ZnPdAgSi2 (C2, no. 5)
functional: DFT (PBEsol)
remark: doubtful
enthalpy of mixing ΔH_mix from the C2/m end members Pd2ZnSi2 and Ag2ZnSi2: 0.150 meV/atom